Simulation summary

At the r²SCAN level, a (021)-oriented surface of Ca2LaRh (Cmcm) (terminated by La over Rh) shows a surface relaxation Δz of the outer La atoms (relative to the slab center, outward positive) of -0.09 Å.
At the r²SCAN level, a (10-14)-oriented surface of AgAsSe2 (R-3m) (terminated by AgAsSe2 over AgAsSe2) shows a surface relaxation Δz of the outer Se atoms (relative to the slab center, outward positive) of -0.02 Å, a surface relaxation Δz of the outer Ag atoms (relative to the slab center, outward positive) of -0.02 Å and a surface relaxation Δz of the outer As atoms (relative to the slab center, outward positive) of -0.07 Å.
At the r²SCAN level, the (010) surface of Sr3P14 (P21/c) (ending in half a plane of SrP2 over P) shows a surface relaxation Δz of the outer P atoms (relative to the slab center, outward positive) of -0.06 Å and a surface relaxation Δz of the outer Sr atoms (relative to the slab center, outward positive) of -0.43 Å.
According to r²SCAN, a (100)-oriented surface of α-strontium carbodiimide (Pnma) (terminated by N over C) has a surface relaxation Δz of the outer N atoms (relative to the slab center, outward positive) of -0.18 Å.
At the r²SCAN level, a (0001)-oriented surface of Mn3Ir (P6_3/mmc) (terminated by Mn3Ir over Mn3Ir) shows a surface relaxation Δz of the outer Ir atoms (relative to the slab center, outward positive) of -0.12 Å.
At the r²SCAN level, a (001)-oriented surface of YMg2Pd (Cmcm) (terminated by Mg over YPd) shows a surface relaxation Δz of the outer Mg atoms (relative to the slab center, outward positive) of -0.09 Å.
At the r²SCAN+rVV10 level, the (010) surface of Sb3AsS6 (Pmc21) (ending in S over Sb, S, S and Sb) shows a surface relaxation Δz of the outer S atoms (relative to the slab center, outward positive) of 0.06 Å.
According to r²SCAN, a (11-20)-oriented surface of Chevrel phase HoMo6Se8 (terminated by Se over Se and Mo) has a surface relaxation Δz of the outer Se atoms (relative to the slab center, outward positive) of 0.05 Å.
According to r²SCAN, a (110)-oriented surface of AgCuNi2F8 (Cmmm) (terminated by half a plane of AgCu over 2 F) has a surface relaxation Δz of the outer Cu atoms (relative to the slab center, outward positive) of -1.11 Å and a surface relaxation Δz of the outer Ag atoms (relative to the slab center, outward positive) of -0.81 Å.
According to r²SCAN+U, the (10-1) surface of Ca2FeSbO6 (P21/c) (ending in 2 O over O) has a surface relaxation Δz of the outer O atoms (relative to the slab center, outward positive) of -0.19 Å.
According to r²SCAN, a (100)-oriented surface of Y5Ir3 (P4/ncc) (terminated by Y over Ir) has a surface relaxation Δz of the outer Y atoms (relative to the slab center, outward positive) of -0.06 Å.
At the r²SCAN+rVV10 level, a (011)-oriented surface of BaAl2Se4 (Cccm) (terminated by 2 Se over BaAl2) shows a surface relaxation Δz of the outer Se atoms (relative to the slab center, outward positive) of 0.05 Å.